Computed values

| Compound | Symmetry | Functional | net magnetic moment μ [μB per atom] |
|---|---|---|---|
| V2MoSe2S4 | P3m1, #156 | r²SCAN+rVV10 | 0.0 |
| MoFeSn | F-43m | DFT (r2SCAN) | 0.0 |
| Ca4NiCo3Si8O24 | P1, #1 | r²SCAN+U | 0.0 |
| MnFeP2 | Pmc21 | DFT (r2SCAN) | 0.0 |